First-principles data

Q: What does DFT (r2SCAN) give for an O atom (bonded to 2 Ga and 1 Zn; 3.46 Å from the defect) at interstitial H (charge -1; as H on metal; nearest metals Zn at 1.7 Å, Zn at 1.7 Å, Ga at 3.1 Å, Ga at 3.2 Å and Ga at 3.4 Å) in amorphous Ga-Zn oxide (Ga:Zn = 1:1) (remark: such values missed their lab check; a learned potential made the glass; usually not the lowest form at this charge; the sign means little, as η is near 1)?
A: The ¹⁷O quadrupole coupling constant (C_Q) is 4.44 MHz and the asymmetry parameter of the nuclear quadrupole interaction is 0.98.

Q: What does HSE06 on r²SCAN geometries give for an O atom (bonded to 3 In; 2.99 Å from the defect) at an O vacancy (charge +2; the missing O was bonded to 4 In; nearest metals In at 2.3 Å, In at 2.5 Å, In at 2.6 Å, In at 2.9 Å and In at 3.2 Å) in amorphous phase of In-Ga-Zn-O with 3:2:1 cation stoichiometry (remark: such values missed their lab check; a learned potential made the glass; the sign means little, as η is near 1)?
A: The ¹⁷O quadrupole coupling constant (C_Q) is 5.29 MHz.

Task: estimate the DFT (r2SCAN) result for an O atom (bonded to 3 Ga; 2.79 Å from the defect) at an O vacancy holding two H (charge +2; as one H on metal and a hydroxyl; the missing O was bonded to 3 Ga; nearest metals Ga at 1.9 Å, Ga at 2.2 Å, Ga at 2.3 Å, In at 3.5 Å and Ga at 3.7 Å) in amorphous In-Ga oxide (In:Ga = 1:5) (remark: such values missed their lab check; a learned potential made the glass).
Answer: ¹⁷O quadrupole coupling constant (C_Q) 4.75 MHz and asymmetry parameter of the nuclear quadrupole interaction 0.69

Q: What does HSE06 on r²SCAN geometries give for an O atom (bonded to 2 In, 1 Ga and 1 Zn; 3.26 Å from the defect) at an O vacancy with one H 2.2 Å away (charge -1; as H on metal; the missing O was bonded to 1 In, 1 Ga and 1 Zn; the metals nearest to the vacant site are In at 1.6 Å, Ga at 1.7 Å, Zn at 2.5 Å, Zn at 2.7 Å and Ga at 3.7 Å) in glassy InGaZnO4 (remark: such values missed their lab check; a learned potential made the glass; metals trap two of the electrons, and in HSE06 such forms are almost never as stable as charge +1)?
A: The ¹⁷O quadrupole coupling constant (C_Q) is 3.85 MHz.